Calculations on triclinic Al1 As2 Ga4 N3 (P1) with DFT-PBEsol yield an energy of mixing from Al5N3As2 and Ga5N3As2 in the C2 structure of -18.89 meV/atom.